Formula; Space group; System; Theory; Result; measured
palladium monoselenide; Fm-3m; -; DFT-PBEsol; "lattice constant a 5.199 Å; density 8.763 g/cm³; mean distance to the nearest neighbour 2.599 Å"; PdSe (P42/m): density 7.8 g/cm³
zinc monosulfide; P63mc; +2% (0001) biaxial strain; DFT-PBEsol; "lattice constant a 3.864 Å; lattice constant c 61.14 Å; density 4.093 g/cm³; mean distance to the nearest neighbour 2.327 Å; shortest distance from S to its first shell of neighbours 2.326 Å; longest distance from S to its first shell of neighbours 2.349 Å"; unstrained ZnS (α, wurtzite, P63mc): density 4.08 g/cm³
BiHg2Cl; R3m; at p = 1.5 GPa; DFT-PBE; "lattice constant a 4.901 Å; lattice constant c 20.22 Å; density 7.645 g/cm³; mean distance to the nearest neighbour 2.865 Å; longest distance from Cl to its first shell of neighbours 3.018 Å; change in volume -8.077 %"; -
Sn2ZnMgO6; Pm; -; DFT-PBEsol; "lattice constant a 7.050 Å; lattice constant b 3.417 Å; lattice constant c 9.813 Å; density 5.951 g/cm³; mean distance to the nearest neighbour 2.035 Å; β of the conventional cell 92.73 °"; -
Ir3LaSi2; P6/mmm; -1% (0001) biaxial strain; DFT-PBE; "lattice constant a 5.600 Å; lattice constant c 3.716 Å; density 12.69 g/cm³; mean distance to the nearest neighbour 2.591 Å; shortest distance from La to its first shell of neighbours 3.233 Å; longest distance from La to its first shell of neighbours 3.716 Å"; -
K2NaCrF6; Fm-3m; -; DFT-PBE; "lattice constant a 8.402 Å; density 2.992 g/cm³; mean distance to the nearest neighbour 2.175 Å"; a = 8.266 Å (elpasolite, X-ray diffraction)
Ga2Al2Ni7; P-6m2; -2% (0001) biaxial strain; DFT-PBE; "lattice constant a 3.929 Å; lattice constant c 9.956 Å; density 7.540 g/cm³; mean distance to the nearest neighbour 2.363 Å; shortest distance from Ni to its first shell of neighbours 2.268 Å; longest distance from Ni to its first shell of neighbours 2.681 Å"; -
AlGa2N2P; P3m1; -; DFT-PBE; "lattice constant a 3.399 Å; lattice constant c 16.90 Å; density 4.427 g/cm³; mean distance to the nearest neighbour 2.023 Å; shortest distance from Al to its first shell of neighbours 1.905 Å; longest distance from Al to its first shell of neighbours 2.021 Å"; -